First-principles data

According to GGA-PBEsol, GaGePb (space group No. 166) has a mean atomic volume of 27.7 A^3/atom.
According to r²SCAN, Rh4CaP3 (space group No. 123) has a formation energy per atom of -1.00 eV atom⁻¹.